{"compound": "intermetallic MgNi3(10-10) surface", "space_group": "P6_3/mmc", "system": "t_film = 8.9 Å", "method": "PBEsol", "specific surface energy [J m-2]": 1.60}
{"compound": "intermetallic Ta2WMo8(001) surface", "space_group": "C2/m", "system": "t_film = 6.8 Å", "method": "PBEsol", "specific surface energy [J m-2]": 3.62}
{"compound": "intermetallic NbRhCuIn(110) surface", "space_group": "F-43m", "system": "t_film = 8.9 Å", "method": "PET-OMat-S (machine-learned potential)", "specific surface energy [J m-2]": 1.50}
{"compound": "Cu2Ge3O8(100) surface", "space_group": "C2/m", "system": "t_film = 9.6 Å", "method": "SevenNet-l3i5 (machine-learned potential)", "remark": "not the ground state", "specific surface energy [J m-2]": 0.32}
{"compound": "intermetallic Ta5Ru(110) surface", "space_group": "P4/mmm", "system": "t_film = 4.5 Å", "method": "HSEsol+SOC", "remark": "doubtful: it includes the strain energy of another functional's geometry", "specific surface energy [J m-2]": 3.00}
{"compound": "intermetallic CoPt5(10-10) surface", "space_group": "P-62m", "system": "t_film = 8.2 Å", "method": "HSE06", "remark": "doubtful: it includes the strain energy of another functional's geometry", "specific surface energy [J m-2]": 1.68}
{"compound": "palladium chromium oxide (PdCrO4)", "space_group": "I4_1md", "system": "(100) facet, t_film = 9.5 Å", "method": "optB88-vdW", "remark": "doubtful: it includes the strain energy of another functional's geometry", "specific surface energy [J m-2]": 0.67}
{"compound": "intermetallic Mg6AuBi2(10-10) surface", "space_group": "P-62m", "system": "t_film = 6.6 Å", "method": "PET-OMat-S (machine-learned potential)", "specific surface energy [J m-2]": 0.42}
{"compound": "C2OZr3(010) surface", "space_group": "C2/m", "system": "t_film = 4.9 Å", "method": "SevenNet-0 (machine-learned potential)", "specific surface energy [J m-2]": 2.01}
{"compound": "SSe4Sn5(110) surface", "space_group": "C2/m", "system": "t_film = 7.9 Å", "method": "PBEsol", "remark": "doubtful: the cell, or its vacuum, may be too small for this result", "specific surface energy [J m-2]": 0.39}
{"compound": "intermetallic CaIr2Zn4(101) surface", "space_group": "I4/mmm", "system": "t_film = 4.1 Å", "method": "PET-OMAD-S (machine-learned potential)", "specific surface energy [J m-2]": 1.45}
{"compound": "Zr6N2O", "space_group": "Pnnm", "system": "(001) surface, 14.6 Å film", "method": "MACE-MPA-0 (machine-learned potential)", "specific surface energy [J m-2]": 1.98}